crystal; symmetry; theory; real part of the relative permittivity at 633 nm; imaginary part of the relative permittivity at 633 nm
Zr-Ta-Mn compound ZrTaMn4; R3m; r²SCAN; 3.8; 26